Calculations on an oxygen–silicon divacancy in sinoite (Si2N2O) (charge -3, spin 1/2, about C1 symmetry, nucleus: O with 2 Si at 1.63 Å, 4.28 Å from the atom with the most spin) with r2SCAN on HSE06 geometries (remark: in a test radical the isotropic part was over 25% off the all-electron value) yield an isotropic ¹⁷O HFCC of -4.54 MHz and an anisotropic ¹⁷O hyperfine coupling constant b (A∥ = a + 2b) of -0.79 MHz. Calculations on Na replacing In in cubic InP [No. 216] (q = -2) with DFT-HSE06 (remark: its small supercell probably lowers the symmetry) yield a distance between Na and its 4 nearest P neighbours of 2.63 angstrom and a Na–P stretching force constant for the 4 nearest P neighbors of 3.4 eV/Å².